Pt on BO$_{2}$-terminated BaZrO$_{3}$ under −2% strain; our DFT code (LDA); equivalent oxide thickness (EOT) of the dielectric dead layer: 0.357 Å of SiO₂; Schottky barrier to the conduction band: 1.33 eV
Tl$_{3}$SbO$_{3}$ [P2$_{1}$/c]; DFT-HSE06; computed bandgap: 1.32 eV
GaZnNb [I4$_{1}$/amd]; DFT-PBE; net spin moment: 0.00 Bohr magnetons per atom
WTe$_{2}$ [P6$_{3}$/mmc]; HSE06+D3; mean atomic volume: 23.0 Å^3/atom
Ru$_{4}$SiP [P4mm]; DFT-r2SCAN; E$_{f}$: -0.25 eV per atom
2H-BP (thickness 20 µm, doping 4e15 cm⁻³); DFT-PBEsol; excess energy over the binary phases: 7.2 meV/atom
Ru$_{2}$BaGe$_{2}$ [I4/mmm]; DFT-PBE; net spin moment: 0.00 Bohr magnetons per atom
PtLi$_{2}$Sb [F$\bar{4}$3m], (110) slab; DFT-r2SCAN; surface energy σ: 0.73 J/m²
H|Ge2|F at +0.8% strain with 6×10¹² holes per cm²; our DFT code (LDA, rigid bands); band gap change due to the Stark effect: -36 meV
Li2Ta3WO12 [Cmm2]; DFT-r2SCAN; mean atomic volume: 11.4 Å^3/atom
BaThBi4 [Cmcm], (131) surface; r2SCAN+rVV10; vacuum work function: 3.64 eV
BeNiF6 [P-1]; r2SCAN+rVV10; mass density: 3.64 g/cm3; cohesive energy (E$_{coh}$): 4.07 eV per atom
1.06-micron InP layer with 3E16/cm³ doping; VASP (mBJ); reverse bias at breakdown: 47.6 V; log10(J$_{tunnel}$) at V$_{BR}$: -13.3 A/cm²; electric field for a hole ionisation coefficient of 10⁴ cm⁻¹: 0.437 MV/cm
(Cu, S)-codoped CdTe (10^19.5 and 10^19 cm⁻³, respectively) grown at 800 °C and an anion share of 1; our DFT code (r2SCAN); log₁₀ of the free-hole density n$_{h}$ in cm⁻³: 18.85; log10 of the compensating charge density in cm⁻³: 15.52; supersaturation Δμ: -0.420 eV
GaAs–GaP alloy (30% GaP) doped with Be to 10^19.24 cm⁻³, grown at 1000 °C, anion share 0.8 and a hydrogen partial pressure of 10^−2 bar, with a post-growth anneal at 500 °C; our DFT code (r2SCAN) (remark: in holes, at the solubility limit); log10 of the maximum achievable doping in cm⁻³: 20.30
BiCuO2 [P21/m]; r2SCAN+rVV10; E$_{f}$: -1.00 eV per atom